DFT results

| formula | space group | method | remark | electron effective mass m* [m₀] |
|---|---|---|---|---|
| Cu₃AuF₈ | C2/m | HSE06+D3(BJ) | not the ground state; doubtful | 3.07 |
| BaCa₂I₆ | R3̄m | r2SCAN meta-GGA | - | 0.90 |
| PbZn₄Te₅ | Imm2 | r2SCAN meta-GGA | - | 0.76 |
| Hf₄PdPt₃Ge₄ | P4̄3m | AM05 | - | 0.84 |
| CdGa2S3Se | P1 | DFT (PBEsol) | - | 0.19 |
| NaSnAs | P3m1 | DFT-LDA | doubtful: the gap is so narrow that the bands may be inverted | 0.21 |
| Ga4AlSb4As | Imm2 | rMS-RPBEl | doubtful: the gap is so narrow that the bands may be inverted | 0.02 |
| In₂Ga₂AlAs₅ | Imm2 | DFT (PBEsol) | doubtful: the gap is so narrow that the bands may be inverted | 0.02 |
| NaAgF₂ | P6₃/mmc | r2SCAN+D4 | - | 0.58 |
| WMo₂S₅Se | P3m1 | GFN1-xTB (tight binding) | doubtful: it relaxed to a cell whose proportions differ from the given one's by over 8% | 0.85 |
| AgBSnO4 | I-4 | MS-PBEl | - | 0.32 |
| Zn₄GeSe₅ | I4 | r2SCAN meta-GGA | - | 0.25 |
| CsSrCO₃F | P6̄m2 | r2SCAN meta-GGA | - | 0.53 |
| Fr2Cs2CuBr3 | Cmmm | r2SCAN+D3(BJ) | - | 0.55 |
| AlIn3O4Cl4 | Fmm2 | DFT-LDA | - | 0.33 |
| Al3P2As | Pmn21 | DFT (PBEsol) | doubtful | 0.32 |
| NaNbTe₂ | P6̄m2 | DFT (PBEsol) | doubtful: the gap is so narrow that the bands may be inverted | 0.45 |
| Al₄GeO₈ | C2/m | r2SCAN meta-GGA | - | 0.43 |
| CdZn₅S₃Se₃ | P3m1 | PBEsol+D3 | - | 0.13 |
| SrRuHgH6 | R3m | r2SCAN meta-GGA | doubtful | 2.01 |
| RbHgBiBrCl₅ | P1 | r2SCAN meta-GGA | - | 1.09 |
| Zr₂SnPtS₈ | P3m1 | r2SCAN meta-GGA | - | 0.63 |
| LiLaPtSn | F4̄3m | r2SCAN meta-GGA | - | 0.53 |
| SrCaMgTeO₆ | Cm | r2SCAN meta-GGA | - | 0.50 |
| ScNbO₄ | Cmc2₁ | DFT (PBEsol) | - | 1.47 |
| Li₂HfBr₂I₄ | C2/m | r2SCAN meta-GGA | doubtful | 1.19 |
| MgZn₃Ge₄As₈ | P1 | DFT (PBEsol) | doubtful: the gap is so narrow that the bands may be inverted | 0.03 |
| Lu₂VAsO₈ | I4̄m2 | r2SCAN meta-GGA | - | 2.17 |
| Cs2HgSiSe4 | I-42m | r2SCAN+SOC | doubtful | 0.39 |
| Sr₂MgTe₃ | P3̄m1 | DFT-LDA | - | 0.34 |
| TlPF₆ | R3̄ | MS-B86bl | - | 0.84 |
| Rb2AuCl | Fm-3m | r2SCAN meta-GGA | - | 0.56 |